Computed values

When Ca₂NdIn intermetallic (Fm3̄m) is calculated with PBE, the ΔHf is -0.1 eV atom⁻¹.

When In₄BP₃Sb₂ (R3m) is calculated with PBEsol, the ΔHf is 0.2 eV atom⁻¹.

When vanadium tungsten oxide (VWO₅) (I4mm) is calculated with PBE, the ΔHf is -2.1 eV atom⁻¹.

We ran PBE+D3(BJ) on magnesium cadmium tin oxide (Mg₂CdSn₅O₈) (Pm) and found that its ΔHf is -1.5 eV atom⁻¹.